ScPd6Ga (space group Cmmm) by DFT (r2SCAN) -> number of 4p electrons per gallium atom in filled states 2.0, occupied Ga 4p band center relative to the Fermi level -3.86 eV
RbMgScSe3 (space group P21/m) by r2SCAN+rVV10 -> number of 4p electrons per rubidium atom in filled states 6.0, occupied Rb 4p band center relative to the valence band maximum -10.51 eV, number of 3d electrons per scandium atom in filled states 1.6, number of 4p electrons per selenium atom in filled states 5.1, occupied Se 4p band center relative to the valence band maximum -1.80 eV
Fe2RuSi (space group Pmmm) by DFT (r2SCAN) -> number of 3d electrons per iron atom in filled states 6.7, occupied Fe 3d band center relative to the Fermi level -2.74 eV, number of 4d electrons per ruthenium atom in filled states 7.6, occupied Ru 4d band center relative to the Fermi level -3.27 eV, number of 3p electrons per silicon atom in filled states 2.9, occupied Si 3p band center relative to the Fermi level -4.87 eV
Rb3PO3S (space group R3c) by DFT (r2SCAN) -> number of 4p electrons per rubidium atom in filled states 6.0, occupied Rb 4p band center relative to the valence band maximum -9.77 eV, number of 3p electrons per phosphorus atom in filled states 1.5, occupied P 3p band center relative to the valence band maximum -5.49 eV, number of 2p electrons per oxygen atom in filled states 5.1, occupied O 2p band center relative to the valence band maximum -2.52 eV
C14H10O5 (space group P-1) by r2SCAN+rVV10 -> number of 2p electrons per carbon atom in filled states 2.6, occupied C 2p band center relative to the valence band maximum -4.83 eV, number of 1s electrons per hydrogen atom in filled states 0.6, occupied H 1s band center relative to the valence band maximum -6.05 eV, number of 2p electrons per oxygen atom in filled states 4.6, occupied O 2p band center relative to the valence band maximum -4.18 eV
V6PtGa5 (space group Immm) by DFT (r2SCAN) -> number of 4p electrons per gallium atom in filled states 2.5, occupied Ga 4p band center relative to the Fermi level -3.87 eV
Pt2NbGa (space group P63/mmc) by DFT (r2SCAN) -> number of 5d electrons per platinum atom in filled states 8.8, occupied Pt 5d band center relative to the Fermi level -4.66 eV, number of 4d electrons per niobium atom in filled states 4.1, occupied Nb 4d band center relative to the Fermi level -3.30 eV, number of 4s electrons per gallium atom in filled states 1.2, occupied Ga 4s band center relative to the Fermi level -8.02 eV
Hf3Fe8Sn (space group R3m) by DFT (r2SCAN) -> number of 5d electrons per hafnium atom in filled states 3.2, occupied Hf 5d band center relative to the Fermi level -2.39 eV, number of 3d electrons per iron atom in filled states 6.8, occupied Fe 3d band center relative to the Fermi level -2.41 eV, number of 5s electrons per tin atom in filled states 1.4, occupied Sn 5s band center relative to the Fermi level -8.45 eV